Calculated properties

tetragonal AgPt6W (space group P4/mmm) by optB88-vdW → density of states within about 0.4 eV of the Fermi level 0.727 states/eV per atom
La2Pt3InSi4 (space group C222), Ge substituting for Si (site 3 of 3), 1 in 12 by r2SCAN meta-GGA → lattice constant a 6.104 Å, lattice constant b 6.105 Å, lattice constant c 10.29 Å, mean distance from the doped site to its 5 nearest neighbours 2.705 Å, change in volume per atom 0.621 %
cubic Fe4LaO12Sr3 (space group Im-3m) by DFT (PBEsol) (remark: doubtful) → spin polarisation near the Fermi level -47.51 %
SnSb3Te6 (space group Cm), sheet, 2 layers by DFT-LDA → density of states within about 0.2 eV of the Fermi level 0.363 states/eV per atom